Computed values

interstitial C at the Σ5 (310)[001] STGB in CaF2-type NiSi$_2$, one impurity atom per 0.92 nm² by DFT-r2SCAN (remark: not checked against measurements; the fracture surfaces are metastable; the cut leaves faces that lie above the crystal's plain ones) → Rice-Wang change in the work of separation per solute atom (negative if embrittling) (solute at its most stable site on either fracture surface) -0.24 eV, change in the work of separation per area (solute at its most stable site on either fracture surface) -0.04 J/m², free-surface segregation energy from an interstitial site in bulk NiSi2 (negative if bound) (solute at its most stable site on either fracture surface) -2.59 eV
Si at the coincidence interface of Ir(111) with Ta-terminated WC-type TaN(0001), one solute atom per 1.02 nm², matched at 16:13 surface cells, rotated by 13.9°, TaN strained by 2.7% and 2.7% by DFT-r2SCAN (remark: this method missed its lab check; an idealized interface, with no sites tried inside the TaN; the host has moments that may be an artifact; the conductor would break within itself first) → Rice-Wang change in the work of separation per solute atom (negative if embrittling) (solute on the TaN fracture surface) -0.34 eV, change in the work of separation per area (solute on the TaN fracture surface) -0.05 J/m²
S substituting for Co at the coincidence interface of Si-terminated CoSi2(111) with Si-terminated 3C-SiC(111), 1.10 nm² of interface per solute atom, surface cell ratio 9:13, relative rotation 13.9°, residual SiC strain 1.5% / 1.5% by DFT-r2SCAN (remark: this method missed its lab check; an idealized interface, with no sites tried inside the SiC) → Rice-Wang change in the work of separation per solute atom (negative if embrittling) (solute on the CoSi2 fracture surface) -1.81 eV, change in the work of separation per area (solute on the CoSi2 fracture surface) -0.26 J/m²
Al at the coincidence interface of Mo(110) with Si-terminated 3C-SiC(111), one solute atom per 0.84 nm², matched at 6:5 surface cells, rotated by 19.5°, SiC strained by 2.3% and 0.2% by DFT-PBEsol (remark: the same calculation in r2SCAN missed its lab check; an idealized interface, with no sites tried inside the SiC; includes a transfer of charge that parted faces wouldn't have) → Rice-Wang change in the work of separation per solute atom (negative if embrittling) (solute on the SiC fracture surface) -1.07 eV